Computed values

Crystal & Space group & System & Theory & Remark & Result \\
\hline
Sb$_4$SSe$_2$Te$_3$ & - & 2D slab & DFT-HSE06 & doubtful & electron affinity 4.53 eV \\
AuCu$_2$Al & Pmmm & - & DFT-PBEsol & - & bulk modulus 150 GPa \\
Ca$_2$In$_2$O$_5$ & Ima2 & - & DFT-PBE & - & lattice constant a 15.23 Å; lattice constant b 5.933 Å; lattice constant c 5.824 Å \\
BiSbSe$_2$Te & - & neutral $\mathrm{V_{Se}}$ (next to 1 Bi and 2 Sb) in a sheet, 20-atom cell & DFT (LDA) & - & ionization energy 5.06 eV \\